hybrid DFT (HSE06) predicts that half-Heusler magnesium silver antimonide (relaxed using the r2SCAN functional) (remark: without dispersion, so weakly bound layers or chains may lie too far apart) has a Sharvin conductance per unit area through the (001) plane of 0.139 ×10¹⁵ S/m², a Sharvin conductance per unit area through the (110) plane of 0.143 ×10¹⁵ S/m² and a Sharvin conductance per unit area through the (111) plane of 0.144 ×10¹⁵ S/m².

LAK gives LaAg2 [Imma, no. 74] (structure optimized with r2SCAN, axes chosen so that c > b > a) a Sharvin conductance per unit area through the (001) plane of 0.468 ×10¹⁵ S/m², a Sharvin conductance per unit area through the (100) plane of 0.518 ×10¹⁵ S/m², a Sharvin conductance per unit area through the (010) plane of 0.440 ×10¹⁵ S/m², a Sharvin conductance per unit area through the (110) plane of 0.514 ×10¹⁵ S/m², a Sharvin conductance per unit area through the (101) plane of 0.514 ×10¹⁵ S/m² and a Sharvin conductance per unit area through the (011) plane of 0.474 ×10¹⁵ S/m².